{"compound": "Si-doped Ir Σ5 (310)[001] symmetric tilt grain boundary (fcc)", "system": "area per solute atom of 0.94 nm²", "method": "RPBE", "remark": "the same calculation in r2SCAN missed its lab check", "E_seg,min (from a bulk Ir substitutional site, negative if bound) [eV]": -0.89}